{"formula": "trigonal NbTaZnBa3O9", "sg": "P3m1", "case": "at the lattice parameters of Sr3ZnTaNbO9", "xc": "DFT-PBEsol", "calculated smallest direct gap [eV]": 3.293}
{"formula": "HCoOCl", "sg": "P63mc", "case": "spins parallel", "xc": "AM05", "magnetic moment [μB/atom]": 0.75}
{"formula": "monoclinic Ni3Pt4Co2Fe3", "sg": "P2/m", "xc": "PET-OMat-S (machine-learned potential)", "bulk modulus [GPa]": 147}
{"formula": "orthorhombic Zn2HgCdS4", "sg": "Ama2", "xc": "PET-OMat-S (machine-learned potential)", "shear modulus (Hill average) [GPa]": 23.70, "Young's modulus (Hill average) [GPa]": 62.66, "highest zone-centre vibration of the computed cell [cm⁻¹]": 308.7, "energy relative to the I-4 order [meV/atom]": 14.96, "Poisson's ratio (Hill average)": 0.322, "longitudinal speed of sound in a polycrystal [km/s]": 4.199}
{"formula": "cubic GaIn3Mn8Fe4", "sg": "Pm-3m", "xc": "PBEsol+DMFT", "largest lasting moment of a d shell in the paramagnet [μB]": 2.770, "largest instantaneous moment of a d shell [μB]": 3.155}
{"formula": "monoclinic TiAg2Sr2Se5", "sg": "C2/m", "xc": "DFT-r2SCAN", "density [g/cm³]": 5.676, "mean distance to the nearest neighbour [Å]": 2.702, "lattice constant a [Å]": 13.22, "lattice constant b [Å]": 3.998, "lattice constant c [Å]": 10.64, "β of the conventional cell [°]": 119.8}
{"formula": "cubic Cu3Nb", "sg": "Fm-3m", "xc": "PET-OMAD-S (machine-learned potential)", "volume [Å³/atom]": 13.0}
{"formula": "monoclinic C3H3BrN2O3", "sg": "P2_1/m", "case": "pressure: 2 GPa", "xc": "GAM", "calculated band gap [eV]": 2.94}
{"formula": "rhombohedral Ge3Sn2S2Te3", "sg": "R3m", "xc": "DFT-PBEsol", "formation energy [eV/atom]": -0.21}
{"formula": "orthorhombic Sn5S3Te2", "sg": "Immm", "xc": "DFT-r2SCAN", "formation energy [eV/atom]": -0.31}
{"formula": "BaLaTi2O5", "sg": "P4/mmm", "xc": "WC", "density of states within about 0.2 eV of the Fermi level [states/eV per atom]": 0.379}
{"formula": "IrSi2", "sg": "Fm-3m", "xc": "vdW-DF2", "elastic constant C44 [GPa]": 21.39, "Poisson's ratio (Hill average)": 0.434, "longitudinal speed of sound in a polycrystal [km/s]": 4.435, "transverse speed of sound in a polycrystal [km/s]": 1.516, "elastic Debye temperature [K]": 200.0}
{"formula": "tetragonal Ga2Co4TaMg", "sg": "P4/mmm", "case": "uniaxially strained by +2.25% along [110], zero transverse strain", "xc": "OFR2", "calculated band gap [eV]": 0.00}
{"formula": "orthorhombic GaScRbF7", "sg": "Amm2", "case": "-1.2% axial strain in the [001] direction", "xc": "MACE-MPA-0 (machine-learned potential)", "volume [Å³/atom]": 14.0}
{"formula": "Zr3AlN", "sg": "Cmcm", "case": "+1% uniaxial strain along [010]", "xc": "DFT (LDA)", "density of states within about 0.2 eV of the Fermi level [states/eV per atom]": 0.651, "energy relative to the unstrained cell [meV/atom]": 0.906, "uniaxial stress, positive in tension [GPa]": 1.593}
{"formula": "hexagonal SnCu", "sg": "P6/mmm", "xc": "DFT (LDA)", "remark": "doubtful", "density of states within about 0.2 eV of the Fermi level [states/eV per atom]": 0.379}